Calculated properties

At the r2SCAN level, the Mo₃V₃Si₂ (101̄0) surface in R32 (7.8 Å slab) shows a N(E) within ~0.2 eV of EF of 0.848 states/eV per atom.
According to r2SCAN+D3(BJ)+SOC, a sheet of CdCaI₄ in C2/m (1 ML) has a me* of 0.45 m_e.